Simulation summary

Q: What does r2SCAN+rVV10 give for an atomically thin sheet of MoSSe (No. 164) (4L)?
A: The E_vac − E_CBM is 4.7 eV.